crystal & space group & functional & lattice constant a [Å] & cell parameter along the b axis [Å] & unit cell dimension c [Å] & ρ$_{calc}$ [g/cm3] & mean NN distance [Å] & cell angle beta (conventional cell) [degrees] \\
\hline
CdZn3O4 & Pm & DFT (PBEsol) & 5.370 & 3.300 & 5.803 & 6.017 & 1.991 & 90.47 \\